PBEsol gives Al$_2$YLaO$_6$ [R32] an average electron effective mass of 1.26 mₑ.
LDA predicts that a sheet of TiPbBr$_6$ has an average electron effective mass of 2.85 mₑ.
LDA predicts that Sn$_2$HfGeO$_8$ [Cmm2] (+1.5% uniaxial strain parallel to [100]) has an average electron effective mass of 0.28 mₑ.
PW91 predicts that ordered GeS$_{0.5}$Se$_{0.5}$ [P2$_1$/m] (-0.8% uniaxial strain parallel to [100]) has an average electron effective mass of 0.25 mₑ.